Relaxed structures from a DFT study of interstitial N at the Si core of the Lomer edge dislocation in SiC (F-43m)

They can include metastable forms and reference structures, such as a clean host or a free molecule. Learned potentials proposed many of the starting structures, and made any amorphous part.

The defect in the dipole's cell (C280NSi280, charge -1), relaxed in r2SCAN:
561
Lattice="15.3561 -15.482 -1.5404 15.3562 15.482 1.5401 0 0 12.3218" pbc="T T T"
Si 15.311 -13.821 0
C 13.913 -12.651 0
C 16.964 -12.727 0
Si 15.747 -9.397 0.001
Si 18.827 -9.447 0
Si 12.736 -9.315 0
Si 9.728 -9.201 0
C 20.43 -8.355 0.001
C 14.277 -8.264 0.001
C 17.314 -8.306 0.001
C 8.187 -8.189 0
C 11.27 -8.203 0
Si 6.651 -5.146 -0.004
Si 9.724 -5.146 -0.004
Si 12.741 -5.071 0.002
Si 15.738 -4.992 0.002
Si 18.824 -4.951 0.001
Si 21.967 -4.884 0
Si 25.12 -4.885 0
C 8.187 -4.156 -0.013
C 5.168 -4.059 0.002
C 11.207 -4.059 0.002
C 14.176 -3.912 0.003
C 17.223 -3.863 0.001
C 20.344 -3.793 0
C 26.743 -3.793 0
C 23.544 -3.695 0
Si 7.038 -1.042 -0.015
Si 9.337 -1.042 -0.015
Si 4.169 -0.683 -0.006
Si 12.205 -0.683 -0.006
Si 1.117 -0.586 -0.002
Si 15.258 -0.586 -0.002
Si 18.361 -0.517 0
Si 28.726 -0.517 -0.001
Si 21.553 -0.365 0
Si 25.534 -0.365 0
C 15.062 -14.907 1.54
Si 14.072 -11.563 1.54
Si 17.122 -11.635 1.54
C 18.758 -10.564 1.54
C 15.663 -10.491 1.54
C 12.676 -10.371 1.54
Si 8.187 -7.173 1.539
Si 11.271 -7.179 1.539
Si 14.288 -7.195 1.541
Si 17.327 -7.195 1.541
Si 20.434 -7.208 1.541
Si 23.543 -7.215 1.54
C 6.641 -6.167 1.538
C 9.733 -6.166 1.537
C 12.781 -6.118 1.541
C 15.792 -6.085 1.541
C 18.869 -6.077 1.541
C 21.989 -6.039 1.54
Si 8.187 -3.164 1.536
Si 5.249 -3.013 1.54
Si 11.126 -3.013 1.54
Si 14.044 -2.822 1.54
Si 17.1 -2.76 1.54
Si 20.259 -2.668 1.54
Si 26.829 -2.669 1.54
Si 23.544 -2.54 1.54
C 6.767 -2.045 1.538
C 9.607 -2.045 1.538
C 3.923 -1.76 1.54
C 12.452 -1.76 1.54
C 15.47 -1.672 1.54
C 18.564 -1.613 1.54
C 28.523 -1.613 1.54
C 21.773 -1.481 1.54
C 25.314 -1.481 1.54
Si 6.233 1.43 1.532
Si 10.142 1.43 1.532
Si 3.045 1.594 1.538
Si 13.33 1.594 1.538
Si 16.42 1.661 1.54
Si 19.441 1.759 1.54
Si 27.647 1.76 1.54
Si 22.255 2.087 1.54
Si 24.832 2.087 1.54
C 8.187 2.409 1.536
C 4.775 2.651 1.538
C 11.599 2.651 1.538
C 14.767 2.755 1.54
C 17.818 2.83 1.54
C 20.702 3.05 1.54
C 26.385 3.051 1.54
C 23.544 3.324 1.54
Si 6.619 5.939 1.54
Si 9.755 5.939 1.54
Si 12.904 6.035 1.54
Si 15.984 6.085 1.541
Si 18.995 6.167 1.541
Si 22.003 6.281 1.54
C 8.187 7.106 1.541
C 11.3 7.127 1.542
C 14.417 7.175 1.541
C 17.454 7.218 1.541
C 20.461 7.279 1.541
Si 18.99 10.411 1.542
Si 12.907 10.53 1.541
Si 15.993 10.49 1.542
C 14.508 11.619 1.541
C 17.554 11.57 1.543
Si 15.311 -13.821 3.081
C 13.913 -12.652 3.08
C 16.964 -12.727 3.081
Si 15.746 -9.398 3.08
Si 18.827 -9.447 3.08
Si 12.735 -9.314 3.08
Si 9.727 -9.201 3.08
C 20.43 -8.355 3.079
C 14.277 -8.265 3.08
C 17.314 -8.307 3.08
C 8.187 -8.187 3.08
C 11.268 -8.201 3.08
Si 6.65 -5.153 3.08
Si 9.725 -5.152 3.08
Si 12.736 -5.07 3.08
Si 15.734 -4.99 3.08
Si 18.822 -4.951 3.08
Si 21.967 -4.884 3.081
Si 25.12 -4.884 3.08
C 8.187 -4.169 3.08
C 5.174 -4.057 3.081
C 11.2 -4.057 3.08
C 14.169 -3.907 3.08
C 17.219 -3.862 3.08
C 20.342 -3.793 3.08
C 26.745 -3.793 3.08
C 23.544 -3.695 3.08
Si 7.036 -1.04 3.08
Si 9.339 -1.04 3.081
Si 4.176 -0.678 3.081
Si 12.199 -0.678 3.08
Si 1.123 -0.584 3.081
Si 15.252 -0.584 3.081
Si 18.357 -0.516 3.08
Si 28.73 -0.516 3.08
Si 21.552 -0.364 3.08
Si 25.536 -0.364 3.08
C 5.894 0.377 3.08
C 10.481 0.377 3.081
C 2.794 0.513 3.081
C 13.581 0.513 3.08
C 16.668 0.575 3.081
C 19.764 0.673 3.08
C 27.324 0.674 3.08
C 22.725 1.07 3.08
C 24.362 1.07 3.08
Si 8.187 3.569 3.081
Si 4.906 3.754 3.081
Si 11.469 3.754 3.081
Si 14.609 3.847 3.081
Si 17.659 3.919 3.081
Si 20.61 4.103 3.081
Si 26.477 4.104 3.08
Si 23.544 4.291 3.08
C 6.594 4.779 3.081
C 9.78 4.779 3.081
C 12.973 4.917 3.081
C 16.068 4.991 3.081
C 19.055 5.11 3.081
C 22.014 5.273 3.081
C 25.073 5.273 3.08
Si 11.296 8.274 3.081
Si 14.404 8.286 3.081
Si 17.442 8.287 3.081
Si 20.46 8.303 3.079
C 9.742 9.443 3.081
C 12.862 9.405 3.081
C 15.939 9.397 3.082
C 18.95 9.364 3.082
Si 14.631 12.722 3.081
Si 17.686 12.659 3.081
C 16.26 13.81 3.081
C 15.058 -14.907 4.621
Si 14.07 -11.562 4.62
Si 17.118 -11.633 4.621
C 18.754 -10.562 4.62
C 15.66 -10.489 4.62
C 12.674 -10.371 4.62
Si 8.187 -7.173 4.622
Si 11.27 -7.179 4.622
Si 14.288 -7.196 4.62
Si 17.326 -7.195 4.62
Si 20.434 -7.209 4.62
Si 23.543 -7.215 4.621
C 6.641 -6.167 4.623
C 9.733 -6.167 4.623
C 12.781 -6.118 4.619
C 15.791 -6.085 4.619
C 18.869 -6.077 4.62
C 21.989 -6.039 4.62
Si 8.187 -3.165 4.625
Si 5.249 -3.013 4.621
Si 11.126 -3.013 4.621
Si 14.044 -2.822 4.621
Si 17.1 -2.76 4.621
Si 20.259 -2.668 4.621
Si 26.829 -2.669 4.621
Si 23.544 -2.54 4.621
C 6.767 -2.045 4.623
C 9.607 -2.045 4.623
C 3.923 -1.76 4.621
C 12.452 -1.76 4.621
C 15.47 -1.672 4.621
C 18.564 -1.613 4.621
C 28.523 -1.613 4.62
C 21.773 -1.481 4.621
C 25.314 -1.481 4.621
Si 6.233 1.43 4.629
Si 10.142 1.43 4.629
Si 3.045 1.594 4.623
Si 13.33 1.594 4.623
Si 16.42 1.661 4.621
Si 19.441 1.759 4.621
Si 27.647 1.76 4.621
Si 22.255 2.087 4.621
Si 24.832 2.087 4.621
C 8.187 2.409 4.625
C 4.775 2.651 4.623
C 11.599 2.651 4.623
C 14.767 2.755 4.621
C 17.818 2.83 4.621
C 20.702 3.05 4.621
C 26.385 3.051 4.62
C 23.544 3.324 4.621
Si 6.619 5.939 4.621
Si 9.755 5.938 4.621
Si 12.904 6.035 4.621
Si 15.984 6.084 4.62
Si 18.996 6.167 4.62
Si 22.003 6.281 4.62
C 8.187 7.105 4.621
C 11.3 7.126 4.62
C 14.417 7.175 4.62
C 17.454 7.217 4.62
C 20.463 7.281 4.62
Si 18.994 10.412 4.621
Si 12.909 10.531 4.621
Si 15.997 10.492 4.621
C 14.512 11.62 4.621
C 17.562 11.574 4.621
Si 15.3 -13.822 6.162
C 16.951 -12.724 6.16
C 13.906 -12.65 6.16
Si 15.745 -9.397 6.16
Si 18.825 -9.446 6.161
Si 12.735 -9.315 6.161
Si 9.728 -9.201 6.161
C 20.429 -8.354 6.16
C 14.276 -8.264 6.16
C 17.312 -8.306 6.16
C 8.187 -8.189 6.161
C 11.269 -8.203 6.161
Si 6.651 -5.147 6.165
Si 9.724 -5.147 6.165
Si 12.741 -5.071 6.159
Si 15.738 -4.992 6.159
Si 18.824 -4.952 6.16
Si 21.967 -4.885 6.161
Si 25.12 -4.885 6.161
C 8.187 -4.156 6.174
C 5.168 -4.06 6.159
C 11.207 -4.06 6.159
C 14.176 -3.912 6.158
C 17.223 -3.864 6.16
C 20.344 -3.793 6.16
C 26.744 -3.794 6.16
C 23.544 -3.695 6.161
Si 7.038 -1.042 6.176
Si 9.337 -1.042 6.176
Si 4.169 -0.683 6.167
Si 12.205 -0.683 6.167
Si 1.117 -0.586 6.163
Si 15.258 -0.586 6.163
Si 18.361 -0.517 6.161
Si 28.726 -0.517 6.161
Si 21.553 -0.365 6.161
Si 25.534 -0.365 6.161
C 5.889 0.37 6.166
C 10.485 0.369 6.166
C 2.788 0.511 6.162
C 13.586 0.511 6.162
C 16.673 0.575 6.161
C 19.766 0.673 6.161
C 27.321 0.674 6.161
C 22.726 1.07 6.161
C 24.362 1.07 6.161
Si 8.187 3.58 6.17
Si 4.902 3.755 6.165
Si 11.472 3.755 6.165
Si 14.613 3.849 6.161
Si 17.661 3.92 6.161
Si 20.611 4.104 6.161
Si 26.476 4.104 6.16
Si 23.544 4.291 6.161
C 6.589 4.784 6.159
C 9.785 4.784 6.159
C 12.976 4.92 6.16
C 16.071 4.993 6.16
C 19.057 5.111 6.16
C 22.014 5.274 6.161
C 25.073 5.274 6.16
Si 11.296 8.273 6.161
Si 14.404 8.286 6.16
Si 17.442 8.286 6.16
Si 20.46 8.303 6.162
C 9.742 9.442 6.161
C 12.862 9.404 6.16
C 15.939 9.397 6.159
C 18.95 9.364 6.16
Si 14.631 12.722 6.161
Si 17.686 12.659 6.161
C 16.26 13.81 6.161
C 15.025 -14.909 7.701
Si 14.068 -11.562 7.701
Si 17.115 -11.633 7.701
C 18.751 -10.561 7.701
C 15.658 -10.488 7.701
C 12.674 -10.37 7.701
Si 8.187 -7.174 7.702
Si 11.272 -7.18 7.701
Si 14.289 -7.195 7.701
Si 17.327 -7.195 7.701
Si 20.435 -7.209 7.701
Si 23.543 -7.215 7.701
C 6.639 -6.17 7.702
C 9.735 -6.17 7.702
C 12.783 -6.118 7.7
C 15.793 -6.085 7.7
C 18.87 -6.077 7.701
C 21.989 -6.039 7.701
Si 8.187 -3.14 7.725
Si 5.232 -3.018 7.7
Si 11.143 -3.018 7.7
Si 14.06 -2.829 7.698
Si 17.108 -2.762 7.7
Si 20.262 -2.669 7.701
Si 26.825 -2.669 7.701
Si 23.544 -2.54 7.701
C 6.745 -2.048 7.713
C 9.63 -2.048 7.713
C 3.893 -1.771 7.699
C 12.482 -1.771 7.699
C 15.488 -1.677 7.701
C 18.572 -1.614 7.701
C 28.515 -1.614 7.701
C 21.776 -1.481 7.701
C 25.311 -1.481 7.701
Si 6.202 1.401 7.734
Si 10.173 1.4 7.734
Si 3.024 1.591 7.708
Si 13.351 1.591 7.708
Si 16.431 1.66 7.703
Si 19.445 1.759 7.702
Si 27.642 1.759 7.701
Si 22.256 2.088 7.701
Si 24.832 2.088 7.701
C 8.187 2.443 7.703
C 4.76 2.654 7.702
C 11.615 2.654 7.702
C 14.779 2.758 7.7
C 17.825 2.832 7.7
C 20.704 3.052 7.701
C 26.383 3.052 7.701
C 23.544 3.325 7.701
Si 6.618 5.939 7.702
Si 9.757 5.939 7.702
Si 12.906 6.036 7.701
Si 15.985 6.085 7.701
Si 18.995 6.167 7.701
Si 22.003 6.281 7.701
C 8.187 7.106 7.701
C 11.302 7.127 7.7
C 14.418 7.176 7.7
C 17.454 7.218 7.7
C 20.461 7.279 7.701
Si 18.99 10.411 7.699
Si 12.907 10.53 7.7
Si 15.993 10.49 7.699
C 14.508 11.618 7.7
C 17.554 11.57 7.698
Si 15.3 -13.822 9.24
C 16.951 -12.723 9.243
C 13.906 -12.65 9.242
Si 15.746 -9.397 9.242
Si 18.825 -9.446 9.241
Si 12.736 -9.315 9.242
Si 9.728 -9.201 9.242
C 20.429 -8.354 9.242
C 14.277 -8.263 9.242
C 17.313 -8.305 9.242
C 8.187 -8.189 9.242
C 11.27 -8.202 9.242
Si 6.647 -5.151 9.242
Si 9.727 -5.151 9.242
Si 12.743 -5.072 9.241
Si 15.74 -4.992 9.241
Si 18.825 -4.952 9.241
Si 21.968 -4.885 9.241
Si 25.119 -4.885 9.241
C 8.187 -4.172 9.241
C 5.165 -4.062 9.242
C 11.21 -4.062 9.241
C 14.179 -3.912 9.241
C 17.225 -3.864 9.241
C 20.345 -3.793 9.241
C 26.742 -3.794 9.241
C 23.544 -3.695 9.241
Si 6.85 -0.989 9.241
Si 9.524 -0.989 9.241
Si 4.069 -0.678 9.242
Si 12.305 -0.678 9.241
Si 1.079 -0.584 9.242
Si 15.295 -0.584 9.241
Si 18.374 -0.516 9.241
Si 28.713 -0.516 9.241
Si 21.556 -0.363 9.241
Si 25.531 -0.363 9.241
N 8.187 -0.049 9.241
C 5.646 0.356 9.242
C 10.729 0.355 9.242
C 2.698 0.507 9.242
C 13.676 0.507 9.241
C 16.706 0.573 9.241
C 19.777 0.673 9.241
C 27.31 0.673 9.241
C 22.727 1.071 9.241
C 24.36 1.071 9.241
Si 8.187 3.578 9.242
Si 4.898 3.755 9.241
Si 11.477 3.755 9.241
Si 14.616 3.849 9.241
Si 17.663 3.92 9.241
Si 20.611 4.104 9.241
Si 26.476 4.104 9.241
Si 23.544 4.291 9.241
C 6.586 4.785 9.241
C 9.788 4.785 9.241
C 12.979 4.921 9.241
C 16.073 4.994 9.241
C 19.057 5.112 9.241
C 22.015 5.274 9.241
C 25.073 5.274 9.241
Si 11.296 8.273 9.241
Si 14.404 8.286 9.241
Si 17.442 8.286 9.241
Si 20.459 8.302 9.241
C 9.742 9.442 9.241
C 12.861 9.404 9.241
C 15.938 9.397 9.241
C 18.948 9.364 9.24
Si 14.622 12.72 9.241
Si 17.67 12.653 9.238
C 16.243 13.805 9.241
Si 6.202 1.401 10.749
Si 10.173 1.401 10.749
C 15.058 -14.907 10.782
Si 14.07 -11.562 10.782
Si 17.118 -11.633 10.781
C 18.754 -10.562 10.782
C 15.66 -10.488 10.783
C 12.675 -10.371 10.782
Si 8.187 -7.174 10.782
Si 11.272 -7.18 10.782
Si 14.289 -7.195 10.782
Si 17.327 -7.195 10.782
Si 20.435 -7.208 10.782
Si 23.543 -7.215 10.781
C 6.639 -6.17 10.781
C 9.735 -6.17 10.781
C 12.783 -6.118 10.783
C 15.793 -6.085 10.783
C 18.87 -6.077 10.782
C 21.989 -6.04 10.782
Si 8.187 -3.14 10.758
Si 5.232 -3.018 10.783
Si 11.143 -3.018 10.783
Si 14.06 -2.829 10.785
Si 17.108 -2.762 10.782
Si 20.262 -2.669 10.782
Si 26.825 -2.669 10.782
Si 23.544 -2.54 10.782
C 6.744 -2.048 10.77
C 9.63 -2.048 10.77
C 3.893 -1.771 10.784
C 12.482 -1.771 10.784
C 15.488 -1.677 10.782
C 18.572 -1.614 10.782
C 28.515 -1.614 10.782
C 21.776 -1.481 10.782
C 25.311 -1.481 10.782
Si 3.024 1.591 10.775
Si 13.351 1.591 10.775
Si 16.431 1.66 10.78
Si 19.445 1.759 10.781
Si 27.642 1.759 10.781
Si 22.256 2.088 10.781
Si 24.832 2.088 10.781
C 8.187 2.443 10.78
C 4.76 2.654 10.781
C 11.615 2.654 10.781
C 14.779 2.758 10.783
C 17.825 2.832 10.782
C 20.704 3.052 10.782
C 26.383 3.052 10.782
C 23.544 3.325 10.782
Si 6.618 5.939 10.78
Si 9.757 5.939 10.78
Si 12.906 6.036 10.782
Si 15.985 6.085 10.782
Si 18.995 6.167 10.782
Si 22.003 6.281 10.782
C 8.187 7.106 10.782
C 11.301 7.128 10.782
C 14.418 7.176 10.782
C 17.454 7.218 10.782
C 20.461 7.28 10.782
Si 18.988 10.41 10.782
Si 12.905 10.53 10.782
Si 15.991 10.49 10.782
C 14.506 11.618 10.782
C 17.552 11.57 10.782
C 5.889 0.37 12.317
C 10.485 0.369 12.317
C 2.788 0.511 12.321
C 13.586 0.511 12.32
C 16.673 0.575 12.322
C 19.766 0.673 12.322
C 27.321 0.674 12.322
C 22.726 1.07 12.322
C 24.362 1.07 12.322
Si 8.187 3.58 12.313
Si 4.902 3.756 12.318
Si 11.472 3.755 12.318
Si 14.613 3.849 12.321
Si 17.661 3.92 12.322
Si 20.611 4.104 12.322
Si 26.477 4.104 12.322
Si 23.544 4.291 12.322
C 6.589 4.784 12.324
C 9.785 4.784 12.324
C 12.976 4.92 12.323
C 16.071 4.993 12.323
C 19.056 5.111 12.322
C 22.014 5.274 12.322
C 25.073 5.274 12.322
Si 11.296 8.273 12.322
Si 14.404 8.286 12.323
Si 17.441 8.287 12.323
Si 20.459 8.302 12.322
C 9.742 9.442 12.322
C 12.861 9.404 12.323
C 15.938 9.397 12.323
C 18.948 9.364 12.323
Si 14.622 12.72 12.323
Si 17.67 12.653 12.325
C 16.243 13.805 12.323
